Task: estimate the DFT (r2SCAN) result for gold incorporated on the germanium sublattice in zincblende Ge<sub>0.5</sub>Si<sub>0.5</sub> (ordered model, charge -1) (remark: rough, as its electronic state depends on the k-points; sensitive to a small gap between the defect's levels).
Answer: stretching force constant between Au and Si (the 3 nearest Si) 7.1 eV/Å² and stretching force constant between Au and Si (the 4th nearest Si) 6.5 eV/Å²